Simulation summary

- monoclinic Sn2Ge3Se4Te (Cm, No. 8), (0 1 0) surface plane, 8.2 Å thick layer: DFT (LDA) calculated band gap 0.65 eV
- monoclinic Ta2W5 (C2/m, No. 12): DFT-HSE06 calculated band gap 0.00 eV
- ZrCl (P-3m1), sheet, 2 layers: HSE06+D3(BJ) calculated band gap 0.00 eV
- germanium nitride, thin film exposing the (0001) face, about 8 Å thick, with antimony in place of the outermost nitrogen: DFT-HSE06 calculated band gap 1.34 eV